CaAl2Ge2 [P-3m1], r2SCAN structure by HSE06 + Boltzmann transport with a constant mean free path (remark: not checked against measurements; its Fermi surface is small, so slight doping could change this greatly) => transverse Lorentz-force magnetoresistance Δρ/ρ (mean over three axes, B × MFP = 100 T nm) 7.1 %, transverse Lorentz-force magnetoresistance Δρ/ρ (mean over three axes, B × MFP = 1000 T nm) 290 %, orbital Δρ_∥/ρ_0 averaged over three axes at Bℓ = 100 T·nm 2.1 %, orbital Δρ_∥/ρ_0 averaged over three axes at Bℓ = 1000 T·nm 20 %
gas-phase reaction ZrI(NMe2)3 → ZrI(NMe2)2 + NMe2 by ωB97M(2)//PBE0-D3(BJ) (remark: not checked against measurements) => bond-breaking enthalpy at 298 K 389.9 kJ/mol
regular O atom near the a-Al₂O₃/a-InGaZnO₄ interface, 0.4 Å into the amorphous Al2O3 from interface 2, total charge +1, reaction: O-H → H on another O, sought towards the channel's middle by HISS (remark: one path at one site in one model; the start is hardly a minimum; not checked against measurements) => forward barrier height 0.04 eV, energy difference between final and initial states, E_f − E_i -0.91 eV
layered hexagonal Al₀.₆₇Sc₀.₃₃N (layers constrained to be planar) co-doped with 2.08% Ca on the cation sublattice and 2.08% O on the anion sublattice, unstressed, disorder represented by a single Al₃₁Sc₁₆CaN₄₇O quasirandom cell by DFT-LDA (remark: not checked against measurements) => unit-cell parameter a 3.419 Å, c 4.244 Å
gaseous In(NCO), name: (isocyanato)indium by ωB97M-V//ωB97X-D3(BJ) => In(5s) character of the hole left by vertical ionisation 34 %, N(2p) character of the hole left by vertical ionisation 34 %, O(2p) character of the hole left by vertical ionisation 18 %, In(5p) character of the hole left by vertical ionisation 8 %, root-mean-square orbital radius r_rms of the electron removed by vertical ionization 2.2 Å
Zr(NEtMe)4 adsorbed on bare Mo(110), not dissociated, surface concentration 0.65E14 cm-2 by rev-vdW-DF2 (remark: the same calculation in r2SCAN+rVV10 missed its lab check) => ΔE_ads (negative means binding) -3.41 eV
gas-phase reaction [InFCl2]2 → 2 InFCl2 by a collision-limit estimate on ωB97M-V//PBE0-D3(BJ) (remark: not checked against measurements) => common logarithm of an upper bound on the high-pressure-limit rate constant in s⁻¹ at 200 °C -2.1, common logarithm of an upper bound on the high-pressure-limit rate constant in s⁻¹ at 300 °C 1.7, common logarithm of an upper bound on the high-pressure-limit rate constant in s⁻¹ at 400 °C 4.4
HfF4(100) with one added HfF4 unit, ligand transfer F* + SiHCl(CH3)2 → Cl* + SiHF(CH3)2, which hands Cl to the added Hf atom (originally bonded to 6 F), 1.52 nm² cell by transition-state theory on r²SCAN+rVV10 (remark: this method missed its lab check on barriers) => log10 of the rate per empty site in s⁻¹ for gas-phase reactant at 1 Torr crossing the barrier at 150 °C -0.3, log10 of the rate per empty site in s⁻¹ for gas-phase reactant at 1 Torr crossing the barrier at 250 °C -0.2, log10 of the rate per empty site in s⁻¹ for gas-phase reactant at 1 Torr crossing the barrier at 350 °C -0.1, log10 of the first-order rate constant in s⁻¹ for reaction of the adsorbed reactant at 150 °C 3.7, log10 of the first-order rate constant in s⁻¹ for reaction of the adsorbed reactant at 250 °C 5.4, log10 of the first-order rate constant in s⁻¹ for reaction of the adsorbed reactant at 350 °C 6.5
gas-phase reaction Se(iPr)2 → Se(iPr) + iPr by a collision-limit estimate on ωB97M(2)//PBE0-D3(BJ) (remark: not checked against measurements) => common logarithm of an upper bound on the high-pressure-limit rate constant in s⁻¹ at 200 °C -9.5, common logarithm of an upper bound on the high-pressure-limit rate constant in s⁻¹ at 300 °C -4.2, common logarithm of an upper bound on the high-pressure-limit rate constant in s⁻¹ at 400 °C -0.6
gaseous WI3, 10 Pa in 100 Pa N₂ by unimolecular rate theory on CCSD(T)//PBE0-D3(BJ) (remark: the same calculation in ωB97M-V missed its lab check on main-group rates) => decadic logarithm of the maximum total rate coefficient for single-step unimolecular decomposition in s⁻¹ at 100 °C -26.8, decadic logarithm of the maximum total rate coefficient for single-step unimolecular decomposition in s⁻¹ at 200 °C -18.6, decadic logarithm of the maximum total rate coefficient for single-step unimolecular decomposition in s⁻¹ at 300 °C -13.3, decadic logarithm of the maximum total rate coefficient for single-step unimolecular decomposition in s⁻¹ at 400 °C -9.7
a-In-Ga-O (cation ratio In:Ga = 1:5), Ga atom (bonded to 6 O at 1.88 to 2.15 Å), pristine, quenched model 1 by r²SCAN with semicore states (remark: such values missed their lab check; a learned potential made the glass) => nuclear quadrupole coupling constant C_Q of ⁷¹Ga 12.4 MHz
the gas-phase ligand exchange ScBr3 + SiH3N(CH3)2 → Sc(N(CH3)2)Br2 + SiH3Br by ωB97M-V//ωB97X-D3(BJ) (remark: not checked against measurements) => enthalpy of reaction at 298 K 39.1 kJ/mol, Gibbs free energy of the products relative to the reactants at 100 °C and 1 bar 41.2 kJ/mol, Gibbs free energy of the products relative to the reactants at 200 °C and 1 bar 41.8 kJ/mol, Gibbs free energy of the products relative to the reactants at 300 °C and 1 bar 42.5 kJ/mol, Gibbs free energy of the products relative to the reactants at 400 °C and 1 bar 43.2 kJ/mol